1. NiCO₄ [P2₁]: r2SCAN+U and HSE06 (remark: signs depend on the cell's orientation) piezoelectric tensor component e14 0.00 C/m2, piezoelectric tensor component e16 -0.06 C/m2, piezoelectric tensor component e21 -0.13 C/m2, piezoelectric tensor component e22 -0.03 C/m2, piezoelectric tensor component e23 -0.21 C/m2, piezoelectric tensor component e25 0.02 C/m2
2. Sm3GaO6 [Cmc21]: r2SCAN (remark: signs depend on the cell's orientation) piezoelectric tensor component e15 0.31 C/m2, piezoelectric tensor component e24 0.14 C/m2, piezoelectric tensor component e31 -0.05 C/m2, piezoelectric tensor component e32 -0.21 C/m2, piezoelectric tensor component e33 0.13 C/m2